cubic perovskite sodium metatantalate by DD-r2SCANH -> calculated band gap 4.26 eV [experiment: NaTaO3 (orthorhombic perovskite, Pnma): band gap 4.0 eV]
MoCu3 [Pm-3n] by r2SCAN meta-GGA -> calculated band gap 0.00 eV
CoAuAg4Sn6 [P-3m1], on the lattice of CoAuCu4Sn6 by GGA-PBEsol -> calculated band gap 0.00 eV
rhombohedral Hg₂Zn₅S₅Se₂ [R3m, rhombohedral] by MS1 -> calculated band gap 0.99 eV
HfVS3Se [Pm] by PBEsol+SOC -> calculated band gap 0.00 eV
Hf4ZrSSe9 [Cm] by HSE06+D3 -> calculated band gap 1.16 eV
rhombohedral C₅N₄ [R3c, rhombohedral], +3% biaxial (112̄0) strain at constant perpendicular cell length by rev-vdW-DF2 -> calculated band gap 5.74 eV
monoclinic TiW₂NiSi₄ [Pm, monoclinic], +2.4% uniaxial deformation along [010], cell otherwise fixed by GGA-PBEsol -> calculated band gap 0.00 eV
cubic Cs₃InBr₆ [Fm3̄m, cubic] by GGA-PBEsol -> calculated band gap 2.83 eV
Cu2MnSiSSe3 [Cm] by PBEsol+U -> calculated band gap 1.12 eV
CBrN [Pmmn] by GW (G0W0 from r2SCAN) -> calculated band gap 8.67 eV
V2Ni12Si7 [P-3] by HSEsol -> calculated band gap 0.00 eV